{"compound": "ZnGeSn2O6", "space_group": "R3, rhombohedral", "system": "In(Ge) center, sublattice concentration 1/4", "method": "PET-MAD-S 1.6 (machine-learned potential)", "substitutional energy [eV]": -2.69}